crystal & system & theory & remark & minimum Al–Cu separation [Å] & Bader charge of the Al solute [e] & expansion normal to the boundary relative to the clean boundary [Å] \\
\hline
Al at the Σ3(111)[1-10] coherent twin boundary in fcc Cu & replacing Cu, 6.02 solute atoms per nm² & r2SCAN & the solute's site lies off the boundary plane & 2.53 & 1.76 & 0.06 \\